Calculated properties

Compound & Case & Functional & Remark & Result \\
\hline
HfO2/SiO2 on a (001)-oriented silicon substrate & Hf atom (bonded to 6 O at 1.98 to 2.35 Å; 3.7 Å into the amorphous HfO2 from the SiO2/HfO2 interface nearest the channel's lower face) in a stack & PBEsol ΔSCF on HSE06 geometries & atoms' shifts narrowly missed their lab check; one small model of the interface; a final state kept from drawing electrons into an empty level; the frozen core made Hf's shifts 21% too large in test molecules & Hf 4f core-electron binding energy shift (ΔCEBE), with the a-HfO2 interior average set to zero -0.23 eV; Hf 4f binding energy shift without final-state screening, measured from the average line inside the amorphous HfO2 -0.24 eV; final-state contribution to the Hf 4f core-level shift relative to the mean line inside the amorphous HfO2 0.01 eV \\
monoclinic HfO2(001) on amorphous SiO2 & Hf atom (bonded to 6 O at 2.03 to 2.15 Å; 2.3 Å from the defect's centre; 6.2 Å into the monoclinic HfO2 from the other interface) at an O vacancy (charge +2; 5.9 Å into the monoclinic HfO2 from the interface) in a stack & HSE06 ΔSCF & atoms' shifts narrowly missed their lab check; one small model of the interface; the frozen core made Hf's shifts 21% too large in test molecules & ΔBE of Hf 4f (reference: mean line inside monoclinic HfO2, defect absent) 0.51 eV \\
(100)-oriented orthorhombic Hf0.5Zr0.5O2 on amorphous SiO2 & Hf atom (bonded to 5 O at 1.94 to 2.16 Å; 2.3 Å from the defect's centre; 1.1 Å into the orthorhombic Hf0.5Zr0.5O2 from the interface) at an O vacancy (charge 0; 0.6 Å into the amorphous SiO2 from the interface) in a stack & r2SCAN ΔSCF on HSE06 geometries & atoms' shifts narrowly missed their lab check; one small model of the interface; the alloy is an ordered stand-in; includes a wider rearrangement of the stack; the frozen core made Hf's shifts 21% too large in test molecules & Hf 4f XPS shift relative to the mean line of pristine orthorhombic Hf0.5Zr0.5O2 0.08 eV \\